{"compound": "O dangling bond on an O with a single Al neighbor near the interface of amorphous Al2O3 on single-layer MoS2", "system": "0.3 Å into the amorphous Al2O3 from interface 2", "method": "HSE06+D3(BJ)", "remark": "one site in one model; a nearby site is lower; a lower state of another sort isn't counted; includes a wider rearrangement of the stack; not converged with the cell's size; this method missed its lab check", "trap level E_t(+1/-1) measured from E_V of the MoS2 monolayer [eV]": 1.56, "transition level below conduction band of monolayer MoS2 (+1/-1) [eV]": 0.56, "trap energy E_T − E_V for the +1/-1 transition, with respect to the a-Al2O3 valence band [eV]": 2.67, "E_CBM(a-Al2O3) − ε(+1/-1) [eV]": 2.76}
{"compound": "interstitial H near the interface of h-BN on monolayer MoS2", "system": "3.6 Å into the h-BN from interface 2, bonded to 1 N at charge +1, bonded to 2 B at charge -1", "method": "TASK", "remark": "one site in one model; a metastable level in HSE06; not converged with the cell's size; the same calculation in HSE06 missed its lab check", "trap level E_t(0/-1) measured from E_V of the MoS2 monolayer [eV]": 1.51}
{"compound": "interstitial H near the interface of amorphous HfO2 on monolayer MoS2", "system": "0.3 Å into the monolayer MoS2 from interface 1, bonded to 1 O at charge +1, bonded to 1 Hf at charge -1", "method": "HSE06+D3(BJ)", "remark": "one site in one model; one charge is only metastable; its depth differs with its charge; this method missed its lab check", "trap level E_t(+1/-1) measured from E_V of the MoS2 monolayer [eV]": 2.73, "transition level below conduction band of monolayer MoS2 (+1/-1) [eV]": -0.61, "trap energy E_T − E_V for the +1/-1 transition, with respect to the a-HfO2 valence band [eV]": 3.55, "E_CBM(a-HfO2) − ε(+1/-1) [eV]": 2.00}
{"compound": "vacant S site near the amorphous SiO2/monolayer MoS2 interface", "system": "1.5 Å into the monolayer MoS2 from interface 1", "method": "HSE06+D3(BJ)", "remark": "one site in one model; includes a wider rearrangement of the stack; a broken-symmetry spin state; this method missed its lab check", "trap level E_t(0/-1) measured from E_V of the MoS2 monolayer [eV]": 1.45}